Q: What does r2SCAN+rVV10 give for Ni substituting for Pt (site 5 of 6) in Pt6Pd4Si5 [C2] (1 in 12) (remark: doubtful: it includes the strain energy of another functional's geometry)?
A: The energy of substitution is 0.68 eV.

Q: What does PET-OMat-S (machine-learned potential) give for a Mo substitutional on Nb in chromium titanium niobium nitride (CrTi2NbN4) [P2/m] (site fraction 1/4)?
A: The energy of substitution is 1.25 eV.

Task: estimate the DFT (LDA) result for a Br substitutional on Te in Sc2AsTe [R-3m] (site fraction 1/7) (remark: doubtful: it includes the strain energy of another functional's geometry).
Answer: energy of substitution -0.26 eV

Task: estimate the PET-OMat-S (machine-learned potential) result for Fe substituting for Ni in NiIn2Te4 [I-4] (1 in 5).
Answer: energy of substitution 0.18 eV

Q: What does PET-OMAD-S (machine-learned potential) give for an As substitutional on P in La8P3NS3 [R-3m] (site fraction 1/6)?
A: The energy of substitution is 0.04 eV.

Q: What does DFT-HSE06 give for a Sb substitutional on C in scandium carbide (Sc4C3) [I-43d] (site fraction 1/12) (remark: doubtful: it includes the strain energy of another functional's geometry)?
A: The energy of substitution is 2.66 eV.

Task: estimate the optB88-vdW result for Sn substituting for Sb (site 2 of 3) in In5As2Sb3 [Cm] (1 in 9) (remark: doubtful: it includes the strain energy of another functional's geometry).
Answer: energy of substitution 0.75 eV

Q: What does DFT-HSE06 give for a H substitutional on O in rutile germania (site fraction 1/16)?
A: The energy of substitution is 5.60 eV.

Task: estimate the DFT (LDA) result for a Cl substitutional on Te (site 4 of 5) in ordered Hg0.6Zn0.4Te [Cm] (site fraction 1/15) (remark: doubtful: it includes the strain energy of another functional's geometry).
Answer: energy of substitution 0.39 eV

Q: What does DFT-PBEsol give for Pb on a lattice site in α-tin (site fraction 1/32)?
A: The energy of substitution is 0.41 eV.

Task: estimate the DFT-PBEsol result for a S substitutional on P (site 2 of 5) in In4Ga2P5As [Cm] (site fraction 1/15) (remark: doubtful).
Answer: energy of substitution 0.12 eV

Q: What does DFT-PBEsol give for a Sb substitutional on P in BeGePAs [Cc] (site fraction 1/8)?
A: The energy of substitution is 1.07 eV.